Relaxed structures from a DFT study of these cases:
- a 2-atom Fe cluster on TiN(111), with a full layer of NH in the places of the next N
- a single Fe adatom on TiN(111), with a full layer of NH in the places of the next N
- a 3-atom Fe cluster on TiN(111), with a full layer of NH in the places of the next N
- a 4-atom Fe cluster on TiN(111), with a full layer of NH in the places of the next N
- a 5-atom Fe cluster on TiN(111), with a full layer of NH in the places of the next N
- a 6-atom Fe cluster on TiN(111), with a full layer of NH in the places of the next N

They can include metastable forms and reference structures, such as a clean host or a free molecule. Learned potentials proposed many of the starting structures, and made any amorphous part.

A slab (Fe2H12N48O12Ti48, net moment 7.2 μB), relaxed in r2SCAN+rVV10 with the first 48 atoms held:
122
Lattice="10.3475 0 0 -5.1737 8.9612 0 0 0 28.9" pbc="T T F"
O 1.725 0 2
O 6.898 0 2
O -0.862 1.494 2
O 4.311 1.494 2
O 1.725 2.987 2
O 6.898 2.987 2
O -0.862 4.481 2
O 4.311 4.481 2
O -3.449 5.974 2
O 1.725 5.974 2
O -0.862 7.468 2
O 4.311 7.468 2
Ti 3.449 0 2.95
Ti 8.623 0 2.95
Ti 0.862 1.494 2.95
Ti 6.036 1.494 2.95
Ti -1.725 2.987 2.95
Ti 3.449 2.987 2.95
Ti 0.862 4.481 2.95
Ti 6.036 4.481 2.95
Ti -1.725 5.974 2.95
Ti 3.449 5.974 2.95
Ti -4.312 7.468 2.95
Ti 0.862 7.468 2.95
N 0 0 4.17
N 5.174 0 4.17
N 2.587 1.494 4.17
N 7.761 1.494 4.17
N 0 2.987 4.17
N 5.174 2.987 4.17
N -2.587 4.481 4.17
N 2.587 4.481 4.17
N 0 5.974 4.17
N 5.174 5.974 4.17
N -2.587 7.468 4.17
N 2.587 7.468 4.17
Ti 1.725 0 5.389
Ti 6.898 0 5.389
Ti -0.862 1.494 5.389
Ti 4.311 1.494 5.389
Ti 1.725 2.987 5.389
Ti 6.898 2.987 5.389
Ti -0.862 4.481 5.389
Ti 4.311 4.481 5.389
Ti -3.449 5.974 5.389
Ti 1.725 5.974 5.389
Ti -0.862 7.468 5.389
Ti 4.311 7.468 5.389
N 3.445 0.005 6.607
N 0.856 1.495 6.61
N 6.038 1.497 6.605
N -1.724 2.987 6.612
N 3.445 2.987 6.606
N 0.858 4.481 6.611
N 6.035 4.481 6.612
N -1.721 5.98 6.617
N 3.453 5.97 6.611
N -4.309 7.465 6.611
N 0.869 7.466 6.607
N 3.451 8.958 6.606
Ti 5.175 0.002 7.804
Ti 2.577 1.502 7.839
Ti 7.762 1.478 7.822
Ti 0.002 2.993 7.836
Ti 5.16 2.98 7.822
Ti -2.583 4.487 7.827
Ti 2.581 4.478 7.83
Ti 0.019 5.976 7.835
Ti 5.178 5.979 7.836
Ti -2.595 7.485 7.835
Ti 2.599 7.463 7.839
Ti 5.174 8.955 7.83
N 4.304 1.483 9.045
N 9.475 1.503 9.049
N 6.893 2.978 9.027
N 4.325 4.477 9.049
N -0.866 7.462 9.032
N 1.719 8.95 9.045
N 1.709 0.011 9.054
N 1.722 3 9.058
N -0.849 4.488 9.057
N -3.45 5.989 9.057
N 1.742 5.966 9.054
N 4.324 7.472 9.058
Ti 3.454 0.014 10.238
Ti 0.861 1.488 10.246
Ti 3.445 5.97 10.247
Ti 0.872 7.479 10.238
Ti 6.026 1.477 10.266
Ti 3.44 2.986 10.283
Ti 8.58 2.985 10.289
Ti 6.055 4.443 10.289
Ti 0.899 4.485 10.292
Ti -1.725 5.973 10.269
Ti -4.327 7.502 10.292
Ti 3.453 8.953 10.283
N 7.747 1.471 11.345
N 5.16 2.964 11.345
N 7.71 4.393 11.303
N -0.006 8.951 11.346
N -0.008 0.021 11.373
N 2.574 1.494 11.354
N 2.608 4.484 11.373
N 2.594 7.457 11.354
N -0.05 3.052 11.502
N 0.008 5.984 11.462
N 5.255 5.963 11.502
N -2.583 7.479 11.462
H 0.277 2.524 12.312
H 4.634 5.982 12.312
H 0.331 6.518 12.27
H -2.282 8.027 12.27
H 5.197 0.042 12.359
H 10.345 0.002 12.388
H 2.626 1.512 12.368
H 7.741 1.509 12.359
H 5.197 2.978 12.359
H 2.589 4.48 12.388
Fe -1.056 4.59 12.415
Fe -3.257 5.862 12.415
H 2.583 7.511 12.368
H -2.094 5.336 13.663

A slab (Fe2H12N48O12Ti48), relaxed in RPBE with the first 48 atoms held:
122
Lattice="10.3475 0 0 -5.1737 8.9612 0 0 0 28.9" pbc="T T F"
O 1.725 0 2
O 6.898 0 2
O -0.862 1.494 2
O 4.311 1.494 2
O 1.725 2.987 2
O 6.898 2.987 2
O -0.862 4.481 2
O 4.311 4.481 2
O -3.449 5.974 2
O 1.725 5.974 2
O -0.862 7.468 2
O 4.311 7.468 2
Ti 3.449 0 2.95
Ti 8.623 0 2.95
Ti 0.862 1.494 2.95
Ti 6.036 1.494 2.95
Ti -1.725 2.987 2.95
Ti 3.449 2.987 2.95
Ti 0.862 4.481 2.95
Ti 6.036 4.481 2.95
Ti -1.725 5.974 2.95
Ti 3.449 5.974 2.95
Ti -4.312 7.468 2.95
Ti 0.862 7.468 2.95
N 0 0 4.17
N 5.174 0 4.17
N 2.587 1.494 4.17
N 7.761 1.494 4.17
N 0 2.987 4.17
N 5.174 2.987 4.17
N -2.587 4.481 4.17
N 2.587 4.481 4.17
N 0 5.974 4.17
N 5.174 5.974 4.17
N -2.587 7.468 4.17
N 2.587 7.468 4.17
Ti 1.725 0 5.389
Ti 6.898 0 5.389
Ti -0.862 1.494 5.389
Ti 4.311 1.494 5.389
Ti 1.725 2.987 5.389
Ti 6.898 2.987 5.389
Ti -0.862 4.481 5.389
Ti 4.311 4.481 5.389
Ti -3.449 5.974 5.389
Ti 1.725 5.974 5.389
Ti -0.862 7.468 5.389
Ti 4.311 7.468 5.389
N 3.451 0.004 6.632
N 0.859 1.494 6.639
N 6.038 1.494 6.642
N 3.449 2.999 6.646
N 8.623 2.976 6.646
N 0.865 4.481 6.642
N 6.033 4.481 6.639
N -1.723 5.97 6.632
N 0.865 7.468 6.648
N 6.032 7.468 6.639
N 3.449 5.981 6.651
N 3.449 8.954 6.651
Ti 0.001 0.003 7.891
Ti 5.165 0.017 7.875
Ti 2.583 1.494 7.863
Ti 7.754 1.474 7.915
Ti 0.011 2.992 7.876
Ti 5.185 2.982 7.876
Ti 2.581 4.5 7.915
Ti 7.757 4.481 7.863
Ti -0.009 5.958 7.875
Ti 5.175 5.971 7.891
Ti -2.583 7.468 7.858
Ti 2.586 7.468 7.93
N 1.743 0.006 9.106
N 6.89 0.001 9.115
N 4.314 1.52 9.122
N 9.482 1.466 9.136
N 1.718 3.002 9.121
N 6.891 2.972 9.121
N -0.859 4.455 9.122
N 4.308 4.509 9.136
N -3.431 5.968 9.106
N 1.716 5.974 9.115
N -0.873 7.468 9.091
N 4.317 7.468 9.155
Ti 3.434 0.017 10.325
Ti 3.452 3.001 10.332
Ti 8.626 2.973 10.332
Ti -1.74 5.958 10.325
Ti -4.265 7.468 10.338
Ti 0.785 7.468 10.284
Ti 0.878 1.517 10.357
Ti 6.029 1.483 10.429
Ti 0.855 4.491 10.429
Ti 6.052 4.457 10.357
Ti 3.512 6.012 10.469
Ti 3.512 8.923 10.469
N 0.095 0.027 11.468
N 2.597 1.51 11.457
N -0.005 2.973 11.474
N 5.169 3.002 11.474
N -2.576 4.464 11.457
N 5.269 5.947 11.468
N -2.574 7.468 11.455
N 5.122 0.017 11.602
N 7.755 1.494 11.626
N 2.581 4.481 11.626
N -0.052 5.958 11.602
N 3.129 7.468 12.113
Fe 1.759 6.183 12.153
Fe 1.759 8.752 12.153
H -0.653 6.039 12.429
H -0.653 8.897 12.429
H 0.169 0.038 12.485
H 2.585 1.48 12.478
H 8.014 2.006 12.474
H -0.003 2.984 12.494
H 5.171 2.991 12.494
H 2.841 3.968 12.474
H -2.589 4.495 12.478
H 5.342 5.937 12.485
H -2.618 7.468 12.475
H 3.859 7.468 12.835

A slab (Fe2H12N48O12Ti48, net moment 6.7 μB), relaxed in RPBE with the first 48 atoms held:
122
Lattice="10.3475 0 0 -5.1737 8.9612 0 0 0 28.9" pbc="T T F"
O 1.725 0 2
O 6.898 0 2
O -0.862 1.494 2
O 4.311 1.494 2
O 1.725 2.987 2
O 6.898 2.987 2
O -0.862 4.481 2
O 4.311 4.481 2
O -3.449 5.974 2
O 1.725 5.974 2
O -0.862 7.468 2
O 4.311 7.468 2
Ti 3.449 0 2.95
Ti 8.623 0 2.95
Ti 0.862 1.494 2.95
Ti 6.036 1.494 2.95
Ti -1.725 2.987 2.95
Ti 3.449 2.987 2.95
Ti 0.862 4.481 2.95
Ti 6.036 4.481 2.95
Ti -1.725 5.974 2.95
Ti 3.449 5.974 2.95
Ti -4.312 7.468 2.95
Ti 0.862 7.468 2.95
N 0 0 4.17
N 5.174 0 4.17
N 2.587 1.494 4.17
N 7.761 1.494 4.17
N 0 2.987 4.17
N 5.174 2.987 4.17
N -2.587 4.481 4.17
N 2.587 4.481 4.17
N 0 5.974 4.17
N 5.174 5.974 4.17
N -2.587 7.468 4.17
N 2.587 7.468 4.17
Ti 1.725 0 5.389
Ti 6.898 0 5.389
Ti -0.862 1.494 5.389
Ti 4.311 1.494 5.389
Ti 1.725 2.987 5.389
Ti 6.898 2.987 5.389
Ti -0.862 4.481 5.389
Ti 4.311 4.481 5.389
Ti -3.449 5.974 5.389
Ti 1.725 5.974 5.389
Ti -0.862 7.468 5.389
Ti 4.311 7.468 5.389
N 3.45 0.002 6.639
N 0.86 1.494 6.639
N 6.034 1.494 6.639
N -1.724 2.985 6.639
N 3.447 2.991 6.641
N 0.863 4.482 6.644
N 6.037 4.483 6.639
N -1.72 5.974 6.641
N 3.448 5.974 6.644
N -4.31 7.466 6.639
N 0.863 7.467 6.644
N 3.447 8.957 6.641
Ti 5.171 0.005 7.885
Ti 2.583 1.494 7.877
Ti 7.757 1.493 7.877
Ti -0.003 2.983 7.885
Ti 5.176 2.991 7.877
Ti -2.585 4.477 7.877
Ti 2.582 4.49 7.898
Ti 0.01 5.974 7.898
Ti 5.179 5.974 7.885
Ti -2.585 7.471 7.877
Ti 2.582 7.459 7.898
Ti -5.172 8.958 7.877
N 1.725 0 9.12
N 6.891 0 9.118
N 4.306 1.503 9.121
N 9.48 1.485 9.121
N 1.718 2.988 9.118
N 6.898 2.987 9.12
N -0.859 4.475 9.118
N 4.315 4.487 9.118
N -3.439 5.974 9.12
N -0.859 7.474 9.118
N 4.315 7.462 9.118
N 1.725 5.974 9.154
Ti 8.628 0.008 10.338
Ti 3.454 2.979 10.338
Ti -1.734 5.974 10.338
Ti 0.865 1.494 10.373
Ti 6.039 1.494 10.373
Ti -1.726 2.99 10.373
Ti 0.849 4.457 10.378
Ti 6.035 4.478 10.373
Ti 3.476 5.974 10.378
Ti -4.313 7.471 10.373
Ti 0.849 7.491 10.378
Ti -1.726 8.959 10.373
N 5.166 0.013 11.477
N 2.587 1.496 11.467
N 7.761 1.491 11.467
N -0.008 2.974 11.477
N 5.172 2.989 11.467
N -2.585 4.482 11.467
N 5.189 5.974 11.477
N -2.585 7.467 11.467
N 5.172 8.96 11.467
N 2.596 4.465 11.572
N -0.018 5.975 11.573
N 2.596 7.483 11.573
H 2.888 3.96 12.416
H -0.601 5.974 12.417
H 2.888 7.988 12.417
H 0.015 0.021 12.487
H 2.598 1.47 12.487
H 7.772 1.517 12.487
H 0.01 3.004 12.497
H 5.189 2.965 12.487
H 7.734 4.479 12.487
H 5.154 5.974 12.498
H -2.613 7.47 12.487
H 0.01 8.944 12.498
Fe 1.725 5.974 12.555
Fe 1.723 5.978 14.76

A slab (Fe3H12N48O12Ti48, net moment 3.6 μB), relaxed in r2SCAN+rVV10 with the first 48 atoms held:
123
Lattice="10.3475 0 0 -5.1737 8.9612 0 0 0 28.9" pbc="T T F"
O 1.725 0 2
O 6.898 0 2
O -0.862 1.494 2
O 4.311 1.494 2
O 1.725 2.987 2
O 6.898 2.987 2
O -0.862 4.481 2
O 4.311 4.481 2
O -3.449 5.974 2
O 1.725 5.974 2
O -0.862 7.468 2
O 4.311 7.468 2
Ti 3.449 0 2.95
Ti 8.623 0 2.95
Ti 0.862 1.494 2.95
Ti 6.036 1.494 2.95
Ti -1.725 2.987 2.95
Ti 3.449 2.987 2.95
Ti 0.862 4.481 2.95
Ti 6.036 4.481 2.95
Ti -1.725 5.974 2.95
Ti 3.449 5.974 2.95
Ti -4.312 7.468 2.95
Ti 0.862 7.468 2.95
N 0 0 4.17
N 5.174 0 4.17
N 2.587 1.494 4.17
N 7.761 1.494 4.17
N 0 2.987 4.17
N 5.174 2.987 4.17
N -2.587 4.481 4.17
N 2.587 4.481 4.17
N 0 5.974 4.17
N 5.174 5.974 4.17
N -2.587 7.468 4.17
N 2.587 7.468 4.17
Ti 1.725 0 5.389
Ti 6.898 0 5.389
Ti -0.862 1.494 5.389
Ti 4.311 1.494 5.389
Ti 1.725 2.987 5.389
Ti 6.898 2.987 5.389
Ti -0.862 4.481 5.389
Ti 4.311 4.481 5.389
Ti -3.449 5.974 5.389
Ti 1.725 5.974 5.389
Ti -0.862 7.468 5.389
Ti 4.311 7.468 5.389
N 3.448 0.006 6.61
N 8.623 0.002 6.614
N 0.86 1.503 6.618
N 6.032 1.487 6.621
N 3.451 2.989 6.614
N 8.621 2.984 6.61
N 0.869 4.482 6.609
N 6.034 4.477 6.61
N -1.725 5.974 6.613
N 3.458 5.977 6.618
N -4.313 7.475 6.609
N 0.868 7.469 6.61
Ti 2.601 1.493 7.836
Ti 7.774 1.5 7.837
Ti 5.172 3.002 7.837
Ti 7.742 4.448 7.826
Ti 2.582 4.474 7.835
Ti 0.042 5.977 7.824
Ti -2.605 7.505 7.824
Ti 2.58 7.48 7.836
Ti 5.17 8.954 7.835
Ti -0.012 3.013 7.864
Ti 5.202 5.977 7.864
Ti -0.013 8.94 7.859
N -0.855 4.473 9.005
N 6.888 5.977 9.005
N -0.856 7.479 9.003
N 1.706 0.036 9.073
N 4.286 1.471 9.059
N 9.461 1.52 9.06
N 1.719 3.023 9.06
N 6.88 2.955 9.07
N 4.346 4.473 9.06
N 1.765 5.976 9.073
N 4.345 7.48 9.06
N 1.718 8.928 9.059
Ti -1.722 5.978 10.017
Ti 6.011 1.45 10.238
Ti 0.837 1.544 10.239
Ti 3.505 5.977 10.239
Ti 3.386 0 10.343
Ti 8.626 0.003 10.292
Ti 3.451 2.992 10.292
Ti 8.559 2.994 10.34
Ti 6.073 4.429 10.34
Ti 0.892 4.543 10.342
Ti 0.893 7.413 10.343
Ti -4.272 7.525 10.342
N -0.032 0.067 11.359
N 7.722 1.435 11.358
N 2.55 1.558 11.359
N 5.142 2.925 11.358
N 2.661 4.486 11.359
N 2.661 7.468 11.359
N -0.052 3.081 11.507
N 5.281 5.976 11.507
N -0.052 8.872 11.509
N 7.558 4.13 11.879
N 0.409 5.976 11.883
N -2.79 7.823 11.883
Fe -0.995 4.713 11.992
Fe -3.182 5.976 11.992
Fe -0.995 7.238 11.992
H 10.315 0.044 12.374
H 5.396 0.386 12.369
H 7.734 1.437 12.374
H 2.56 1.545 12.374
H 0.222 2.603 12.366
H 5.139 2.936 12.374
H 2.641 4.475 12.375
H 4.73 5.974 12.366
H 2.644 7.47 12.375
H 7.235 3.571 12.674
H 1.051 5.978 12.681
H -3.11 8.38 12.681

A slab (Fe3H12N48O12Ti48, net moment 1.3 μB), relaxed in r2SCAN+rVV10 with the first 48 atoms held:
123
Lattice="10.3475 0 0 -5.1737 8.9612 0 0 0 28.9" pbc="T T F"
O 1.725 0 2
O 6.898 0 2
O -0.862 1.494 2
O 4.311 1.494 2
O 1.725 2.987 2
O 6.898 2.987 2
O -0.862 4.481 2
O 4.311 4.481 2
O -3.449 5.974 2
O 1.725 5.974 2
O -0.862 7.468 2
O 4.311 7.468 2
Ti 3.449 0 2.95
Ti 8.623 0 2.95
Ti 0.862 1.494 2.95
Ti 6.036 1.494 2.95
Ti -1.725 2.987 2.95
Ti 3.449 2.987 2.95
Ti 0.862 4.481 2.95
Ti 6.036 4.481 2.95
Ti -1.725 5.974 2.95
Ti 3.449 5.974 2.95
Ti -4.312 7.468 2.95
Ti 0.862 7.468 2.95
N 0 0 4.17
N 5.174 0 4.17
N 2.587 1.494 4.17
N 7.761 1.494 4.17
N 0 2.987 4.17
N 5.174 2.987 4.17
N -2.587 4.481 4.17
N 2.587 4.481 4.17
N 0 5.974 4.17
N 5.174 5.974 4.17
N -2.587 7.468 4.17
N 2.587 7.468 4.17
Ti 1.725 0 5.389
Ti 6.898 0 5.389
Ti -0.862 1.494 5.389
Ti 4.311 1.494 5.389
Ti 1.725 2.987 5.389
Ti 6.898 2.987 5.389
Ti -0.862 4.481 5.389
Ti 4.311 4.481 5.389
Ti -3.449 5.974 5.389
Ti 1.725 5.974 5.389
Ti -0.862 7.468 5.389
Ti 4.311 7.468 5.389
N 3.446 0.004 6.607
N 8.623 0 6.611
N 0.858 1.503 6.616
N 6.031 1.485 6.616
N 3.45 2.987 6.611
N 8.62 2.984 6.607
N 0.866 4.482 6.607
N 6.034 4.477 6.607
N -1.726 5.974 6.609
N 3.459 5.974 6.617
N -4.313 7.472 6.607
N 0.866 7.467 6.607
Ti 2.596 1.492 7.824
Ti 7.77 1.495 7.824
Ti 5.172 2.996 7.824
Ti 2.579 4.474 7.822
Ti 7.742 4.45 7.817
Ti 0.032 5.974 7.82
Ti -2.605 7.498 7.817
Ti 2.579 7.474 7.822
Ti 5.172 8.953 7.824
Ti -0.015 3.011 7.853
Ti 5.204 5.974 7.856
Ti -0.015 8.938 7.853
N -0.857 4.473 9.006
N 6.888 5.974 9.009
N -0.858 7.475 9.006
N 1.706 0.033 9.07
N 4.29 1.473 9.053
N 9.464 1.514 9.053
N 1.717 3.019 9.054
N 6.88 2.955 9.069
N 4.339 4.472 9.052
N 1.763 5.974 9.068
N 4.339 7.477 9.052
N 1.717 8.93 9.054
Ti -1.726 5.974 10.016
Ti 0.837 1.537 10.235
Ti 6.011 1.451 10.236
Ti 3.509 5.974 10.24
Ti 8.624 0.002 10.283
Ti 3.451 2.985 10.283
Ti 8.568 2.99 10.326
Ti 6.064 4.436 10.333
Ti 0.892 4.534 10.336
Ti 0.892 7.415 10.335
Ti -4.283 7.512 10.333
Ti -1.779 8.959 10.326
N -0.033 0.062 11.353
N 7.726 1.435 11.35
N 2.552 1.552 11.35
N 5.141 2.926 11.353
N 2.658 4.48 11.35
N 2.658 7.469 11.35
N -0.04 3.061 11.497
N 5.239 5.974 11.494
N -0.04 8.888 11.497
N 7.566 4.129 11.87
N 0.417 5.974 11.874
N -2.782 7.82 11.871
Fe -0.98 4.696 12.001
Fe -3.203 5.974 12.012
Fe -0.98 7.253 12.001
H 5.416 0.413 12.348
H 0.242 2.574 12.348
H 4.68 5.974 12.346
H 10.306 0.042 12.368
H 7.747 1.439 12.365
H 2.573 1.548 12.365
H 5.133 2.946 12.368
H 2.647 4.465 12.366
H 2.647 7.484 12.365
H 7.219 3.527 12.623
H -3.129 8.421 12.624
H 1.086 5.974 12.652

A slab (Fe3H12N48O12Ti48, net moment 10 μB), relaxed in r2SCAN+rVV10 with the first 48 atoms held:
123
Lattice="10.3475 0 0 -5.1737 8.9612 0 0 0 28.9" pbc="T T F"
O 1.725 0 2
O 6.898 0 2
O -0.862 1.494 2
O 4.311 1.494 2
O 1.725 2.987 2
O 6.898 2.987 2
O -0.862 4.481 2
O 4.311 4.481 2
O -3.449 5.974 2
O 1.725 5.974 2
O -0.862 7.468 2
O 4.311 7.468 2
Ti 3.449 0 2.95
Ti 8.623 0 2.95
Ti 0.862 1.494 2.95
Ti 6.036 1.494 2.95
Ti -1.725 2.987 2.95
Ti 3.449 2.987 2.95
Ti 0.862 4.481 2.95
Ti 6.036 4.481 2.95
Ti -1.725 5.974 2.95
Ti 3.449 5.974 2.95
Ti -4.312 7.468 2.95
Ti 0.862 7.468 2.95
N 0 0 4.17
N 5.174 0 4.17
N 2.587 1.494 4.17
N 7.761 1.494 4.17
N 0 2.987 4.17
N 5.174 2.987 4.17
N -2.587 4.481 4.17
N 2.587 4.481 4.17
N 0 5.974 4.17
N 5.174 5.974 4.17
N -2.587 7.468 4.17
N 2.587 7.468 4.17
Ti 1.725 0 5.389
Ti 6.898 0 5.389
Ti -0.862 1.494 5.389
Ti 4.311 1.494 5.389
Ti 1.725 2.987 5.389
Ti 6.898 2.987 5.389
Ti -0.862 4.481 5.389
Ti 4.311 4.481 5.389
Ti -3.449 5.974 5.389
Ti 1.725 5.974 5.389
Ti -0.862 7.468 5.389
Ti 4.311 7.468 5.389
N 3.448 0 6.619
N 8.626 0 6.603
N 0.866 1.499 6.609
N 6.033 1.49 6.612
N -1.724 2.987 6.603
N 3.447 2.99 6.611
N 0.861 4.488 6.607
N 6.034 4.473 6.607
N -1.727 5.971 6.611
N 3.45 5.974 6.603
N -4.308 7.462 6.609
N 0.86 7.471 6.612
Ti 0.003 0 7.807
Ti 2.593 1.507 7.84
Ti 7.772 1.49 7.822
Ti 0 2.999 7.827
Ti 5.163 2.974 7.842
Ti 2.577 4.493 7.837
Ti 7.751 4.468 7.837
Ti -0.011 5.987 7.842
Ti 5.174 5.962 7.827
Ti -2.581 7.454 7.84
Ti 2.599 7.471 7.822
Ti 5.162 0 7.862
N 6.907 0 9.036
N -0.852 1.494 9.039
N 1.719 3.002 9.048
N 6.899 2.984 9.042
N -0.87 4.487 9.047
N 4.304 4.474 9.047
N 1.725 5.977 9.042
N 6.893 5.959 9.048
N 4.322 7.467 9.039
N 1.738 0 9.052
N 4.298 1.487 9.085
N -0.875 7.475 9.085
Ti 0.834 1.502 10.24
Ti 6.077 1.525 10.23
Ti 0.903 7.436 10.229
Ti 6.007 7.459 10.24
Ti 3.404 0 10.294
Ti 8.629 0 10.272
Ti -1.727 2.997 10.269
Ti 3.425 3.021 10.276
Ti 0.856 4.478 10.258
Ti 6.03 4.483 10.258
Ti -1.749 5.941 10.276
Ti 3.447 5.965 10.269
N 0.004 0 11.343
N 7.789 1.499 11.348
N 2.615 7.463 11.348
N 2.538 1.53 11.445
N -0.006 2.997 11.352
N 2.569 4.5 11.365
N 7.742 4.462 11.365
N 5.168 5.965 11.352
N -2.636 7.431 11.446
N 5.449 0 11.53
N 5.145 2.935 11.467
N -0.029 6.027 11.467
H 1.118 8.96 12.11
H 1.928 1.588 12.263
H 5.412 3.389 12.342
H 0.237 5.572 12.342
H -3.247 7.369 12.262
Fe 4.234 1.267 12.408
H 7.811 1.565 12.362
H -0.056 2.978 12.366
H -2.581 4.485 12.379
H 2.592 4.472 12.38
H 5.12 5.979 12.366
H 2.638 7.394 12.362
Fe -0.939 7.695 12.407
H 5.136 8.959 12.357
Fe 3.677 0.001 14.337

A slab (Fe3H12N48O12Ti48, net moment 10 μB), relaxed in r2SCAN+rVV10 with the first 48 atoms held:
123
Lattice="10.3475 0 0 -5.1737 8.9612 0 0 0 28.9" pbc="T T F"
O 1.725 0 2
O 6.898 0 2
O -0.862 1.494 2
O 4.311 1.494 2
O 1.725 2.987 2
O 6.898 2.987 2
O -0.862 4.481 2
O 4.311 4.481 2
O -3.449 5.974 2
O 1.725 5.974 2
O -0.862 7.468 2
O 4.311 7.468 2
Ti 3.449 0 2.95
Ti 8.623 0 2.95
Ti 0.862 1.494 2.95
Ti 6.036 1.494 2.95
Ti -1.725 2.987 2.95
Ti 3.449 2.987 2.95
Ti 0.862 4.481 2.95
Ti 6.036 4.481 2.95
Ti -1.725 5.974 2.95
Ti 3.449 5.974 2.95
Ti -4.312 7.468 2.95
Ti 0.862 7.468 2.95
N 0 0 4.17
N 5.174 0 4.17
N 2.587 1.494 4.17
N 7.761 1.494 4.17
N 0 2.987 4.17
N 5.174 2.987 4.17
N -2.587 4.481 4.17
N 2.587 4.481 4.17
N 0 5.974 4.17
N 5.174 5.974 4.17
N -2.587 7.468 4.17
N 2.587 7.468 4.17
Ti 1.725 0 5.389
Ti 6.898 0 5.389
Ti -0.862 1.494 5.389
Ti 4.311 1.494 5.389
Ti 1.725 2.987 5.389
Ti 6.898 2.987 5.389
Ti -0.862 4.481 5.389
Ti 4.311 4.481 5.389
Ti -3.449 5.974 5.389
Ti 1.725 5.974 5.389
Ti -0.862 7.468 5.389
Ti 4.311 7.468 5.389
N 3.444 0.005 6.606
N 0.861 1.498 6.611
N 6.036 1.493 6.602
N -1.721 2.988 6.611
N 3.454 2.988 6.611
N 0.863 4.482 6.618
N 6.043 4.479 6.606
N -1.726 5.979 6.611
N 3.452 5.969 6.609
N -4.312 7.468 6.602
N 0.856 7.468 6.609
N 3.448 8.959 6.602
Ti 5.164 0.006 7.825
Ti 2.583 1.509 7.839
Ti 7.758 1.481 7.82
Ti 5.191 2.989 7.837
Ti -2.571 4.486 7.839
Ti 2.596 4.47 7.84
Ti -0.014 5.977 7.839
Ti 5.184 5.969 7.825
Ti -2.594 7.484 7.837
Ti 2.586 7.466 7.805
Ti 5.164 8.953 7.82
Ti 0.005 2.997 7.859
N 1.722 0.001 9.04
N 4.31 1.504 9.047
N 9.481 1.487 9.035
N 6.901 2.986 9.04
N 4.327 4.478 9.048
N -3.44 5.978 9.047
N -0.872 7.48 9.048
N 4.306 7.459 9.039
N 1.719 8.953 9.039
N 1.726 3.001 9.083
N -0.851 4.489 9.082
N 1.717 5.961 9.052
Ti 0.875 1.441 10.223
Ti 8.571 2.971 10.223
Ti 3.468 5.994 10.239
Ti 0.87 7.494 10.239
Ti 3.458 0.003 10.257
Ti 6.028 1.501 10.269
Ti 3.49 2.991 10.278
Ti 0.879 4.51 10.297
Ti 6.034 4.489 10.257
Ti -1.741 6.011 10.277
Ti -4.301 7.465 10.269
Ti 3.448 8.959 10.273
N 7.746 1.474 11.348
N 2.585 7.464 11.343
N 5.164 8.939 11.348
N 5.169 0.01 11.351
N 5.2 2.994 11.365
N 2.641 4.505 11.443
N -0.006 6.034 11.444
N 5.185 5.975 11.351
N -2.594 7.494 11.365
N 2.555 1.547 11.468
N -0.127 2.768 11.512
N -2.525 4.479 11.468
H -0.555 2.026 12.071
H 2.815 1.074 12.335
H 7.283 4.469 12.335
H 2.981 5.01 12.264
H 0.261 6.582 12.264
H 5.211 0.039 12.365
H 7.67 1.497 12.361
H 5.162 2.986 12.379
Fe 1.568 3.168 12.416
Fe -0.628 4.435 12.415
H 5.189 6.026 12.365
H -2.581 7.457 12.379
H 2.611 7.51 12.357
H -5.126 8.885 12.361
Fe 0.736 4.258 14.346
